Computed values

Ti8C4N3O [R-3m], Cl substituting for C (site 1 of 2), 1 in 8; PET-OMAD-S (machine-learned potential); energy of substitution 2.87 eV